Calculated properties

Compound	System	Theory	Remark	Result
Al_Ni at the NiSi2(111) (Si-terminated)/TiN(111) (Ti-terminated) coincidence interface	substituting on the most compressed Ni site, one solute atom per 0.88 nm², matched at 7:12 surface cells, rotated by 10.9°, TiN strained by -2.8% and -2.8%	DFT-r2SCAN	not checked against measurements; an idealized interface, with no sites tried inside the TiN; the solute relaxes over 1 Å off that site	solute binding energy relative to a substitutional site in bulk NiSi2, negative if bound -0.26 eV
Ti_Si substitutional defect at the Σ11 (113) symmetric [1-10]-tilt grain boundary in fluorite NiSi2	0.72 nm² per solute atom	DFT-PBEsol	not checked against measurements	E_seg at the most stable segregation site, relative to a substitutional site in bulk NiSi2 (negative if bound) -1.24 eV